DFT results

Calculations on the point defect O(i)⁰ in cubic Sr2TiGaO6 (Fm-3m, #225) (30-atom supercell) with r²SCAN yield a max. displacement of host atoms of 0.356 Å. Calculations on the point defect Te(Cl) (site 1 of 2) in rhombohedral KNa2YCl6 (R3, #146) (substitution level 1/18) with r2SCAN+D3(BJ)-ATM (remark: doubtful: it includes the strain energy of another functional's geometry) yield a substitutional energy of 3.61 eV.